Calculated properties

- tetragonal LaOF(100)/β-YSF(10$\bar{1}$0) stack, coincidence cell 3: r2SCAN+rVV10 interface separation energy 0.637 J/m2, shortest interatomic distance across the interface 2.19 Å, interface dipole -1.12 eV
- Ti on CdSe(0001): DFT (r2SCAN) interfacial energy -0.971 J/m2
- WSSe monolayer (Se side down) supported on Hf(10$\bar{1}$0): r2SCAN+rVV10 energy per unit area to separate the interface into unrelaxed slabs 1.35 J/m2, out-of-plane spacing between the 2D layer and the electrode 2.31 Å, work function Φ of the contact 4.01 eV, change in E$_{vac}$ after adding the 2D layer 0.766 eV
- tetragonal Ga$_{2}$AsP(001) [zincblende (100)] covered by C15 PrMg$_{2}$(100): r2SCAN+rVV10 with HSE06 band edges (remark: this method failed a lab check: a barrier's change between two metals on one substrate; 4f levels left out) electron barrier height 0.864 eV, hole barrier height 0.896 eV
- Ba(BF4)2 in P-4n2: DFT (r2SCAN) epitaxial strain on germanium (001) at the optimal symmetry-conserving lattice match 0.4 %, area of the smallest cell lattice-matched to germanium (001) to within 2% 64 Å², epitaxial strain on Ge(001) (best simple symmetry-preserving lattice match) 0.4 %, lattice mismatch strain with Ge(001) at the best simple match 0.4 %
- Ni4Hg2ZnAl2 in I4/mmm: DFT-PBEsol cell volume per atom 13.4 Å3/atom
- hexagonal BN(0001)/hexagonal MoTe$_{2}$(0001) stack: r2SCAN+rVV10 interface separation energy 0.341 J/m2, shortest interatomic distance across the interface 3.62 Å, interface dipole -0.243 eV
- trigonal BeF$_{2}$(10$\bar{1}$1)/cubic Mg$_{2}$Sn(110) stack: r2SCAN+rVV10 interface separation energy 0.888 J/m2, shortest interatomic distance across the interface 2.00 Å, interface dipole 1.02 eV
- tetragonal Co$_{3}$CuSi$_{8}$ in P4/mmm, no. 123, partner: SrTiO3(001): r2SCAN+rVV10 interfacial adhesion work with SrTiO$_{3}$(001) computed using r2SCAN+rVV10 2.40 J/m2
- R-3c AlF3(01-12) on P42/nmc ZrO2(100): r2SCAN+rVV10 interface separation energy 0.543 J/m2, shortest interatomic distance across the interface 2.22 Å, interface dipole -0.757 eV
- hexagonal Ti(10$\bar{1}$0)/tetragonal Ba$_{3}$In$_{2}$O$_{6}$(001) stack: r2SCAN+rVV10 (remark: this method failed a lab check: work of separation) interface separation energy 2.91 J/m2
- rhombohedral CaSnF$_{6}$(01$\bar{1}$2)/hexagonal InGaO$_{3}$(0001) heterojunction: r2SCAN+rVV10 with HSE06 band edges hole barrier from CaSnF$_{6}$ into InGaO$_{3}$ -3.99 eV, electron barrier from InGaO$_{3}$ into CaSnF$_{6}$ 0.684 eV
- perovskite YCrO$_{3}$(100)/cubic C(100) heterojunction: r2SCAN+rVV10 with HSE06 band edges hole barrier from YCrO$_{3}$ into C -1.05 eV, electron barrier from C into YCrO$_{3}$ -1.92 eV
- cubic CdS(110)/2H-AgAlO$_{2}$(10$\bar{1}$0) heterojunction: r2SCAN+rVV10 with HSE06 band edges hole barrier from CdS into AgAlO$_{2}$ 0.172 eV, electron barrier from AgAlO$_{2}$ into CdS -0.594 eV
- W5Si3 on Si(111): DFT (r2SCAN) interfacial energy 1.38 J/m2
- P63/mmc V2AlC(0001) on F-43m ZnS(110), fit 3: r2SCAN+rVV10 shortest interatomic distance across the interface 2.29 Å, interface dipole 0.614 eV